defect complex V_O + 2 H near the heterointerface of an amorphous Al2O3 film on amorphous SiO2, distance from interface 1 into the amorphous SiO2: 0.5 Å | HISS (remark: one site in one model; the passivant doesn't stay bonded at the defect; includes a wider rearrangement of the stack; an unsure charge correction; the same calculation in HSE06 missed its lab check) | ε(+4/+2) − E_VBM, a-Al2O3: 2.45 eV